DFT results

BN (F-43m), Si on B's site next to a vacancy of B, charge +1, spin 3/2, about Cs symmetry, nucleus: B with 4 N at 1.52 to 1.57 Å, 4.13 Å from the atom with the most spin, mean of 2 alike by DFT-HSE06 (remark: in a test radical the isotropic part was over 25% off the all-electron value) => smallest-magnitude principal value of the ¹¹B hyperfine tensor -4.51 MHz, ¹¹B principal hyperfine component A$_{2}$ (intermediate in magnitude) -7.48 MHz, ¹¹B principal hyperfine component A$_{zz}$ (largest in magnitude) -8.19 MHz, core-polarization contribution to the ¹¹B isotropic hyperfine coupling constant 0.58 MHz